[MACE-MPA-0+D3(BJ) (machine-learned potential)] Mg2SSe (space group P-4m2), +1% biaxial strain in the (001) plane: volume = 24.5 Å^3/atom
[revPBE] SiSn (space group R-3m): volume = 28.4 Å^3/atom